* 3C-SiC (F-43m), B on C's site next to a vacancy of C, 3C polytype, charge 0, spin 1/2, about Cs symmetry, nucleus: Si with 2 C at 1.86 to 1.87 Å and 1 B at 1.92 Å, 3.0 Å from the atom with the most spin: r2SCAN on HSE06 geometries spin-up minus spin-down electron count in the atom's Voronoi cell 0.136 electrons
* HfZrO4 (Pc), La on Zr's site next to Y on Zr's site, polar orthorhombic phase, Hf and Zr in alternate (001) planes, charge -1, spin 1/2, about C1 symmetry, nucleus: Y with 8 O at 2.14 to 2.92 Å, part of the defect, 2.23 Å from the atom with the most spin: DD-PBE0 on HSE06 geometries (remark: this charge is never the stable one) spin-up minus spin-down electron count in the atom's Voronoi cell -0.006 electrons
* diamond cubic Si, defect pair of substitutional Ge and substitutional S, charge +1, spin 1/2, about C3v symmetry, nucleus: Si with 3 Si at 2.35 Å and 1 Ge at 2.36 Å, 2.36 Å from the atom with the most spin, mean of 3 alike: r2SCAN on HSE06 geometries spin-up minus spin-down electron count in the atom's Voronoi cell 0.017 electrons
* m-HfO2, defect pair of W on the Hf site and a missing Hf atom, charge -1, spin 1/2, about C1 symmetry, nucleus: Hf with 7 O at 2.05 to 2.21 Å, 2.11 Å from the atom with the most spin: DD-PBE0 on HSE06 geometries (remark: this charge is never the stable one) spin-up minus spin-down electron count in the atom's Voronoi cell -0.013 electrons
* cubic Y2O3 (Ia-3), N on O's site next to interstitial H, charge +1, spin 1/2, about C1 symmetry, nucleus: N with 1 H at 1.04 Å and 4 Y at 2.40 to 2.60 Å, part of the defect and with the most spin: r2SCAN on HSE06 geometries (remark: this charge is never the stable one) spin-up minus spin-down electron count in the atom's Voronoi cell 0.691 electrons
* HfSiO4 (I41/amd), Cu on Hf's site, charge +1, spin 2, about C1 symmetry, nucleus: Si with 4 O at 1.60 to 1.71 Å, 4.11 Å from the atom with the most spin: DD-PBE0 on HSE06 geometries (remark: a lower, rearranged state exists) spin-up minus spin-down electron count in the atom's Voronoi cell -0.008 electrons
* rutile SnO2, defect pair of In on the Sn site and Sb on the Sn site, charge +1, spin 1/2, about Cs symmetry, nucleus: Sn with 6 O at 2.01 to 2.17 Å, 2.17 Å from the atom with the most spin: HSE06 spin-up minus spin-down electron count in the atom's Voronoi cell -0.006 electrons, s-projected spin magnetization within the atom's PAW sphere -0.003 electrons, spin-up minus spin-down p occupation in the atom's PAW sphere -0.006 electrons, d-projected spin magnetization within the atom's PAW sphere -0.003 electrons, f-electron spin density integrated over the atomic PAW sphere 0.001 electrons
* hexagonal La2O3 (P-3m1), defect pair of Si on the La site and the H interstitial, charge +1, spin 1/2, about C1 symmetry, nucleus: La with 7 O at 2.32 to 2.86 Å, 3.79 Å from the atom with the most spin: PBEsol on HSE06 geometries (remark: this charge is never the stable one; probably depends on the cell's size) spin-up minus spin-down electron count in the atom's Voronoi cell 0.114 electrons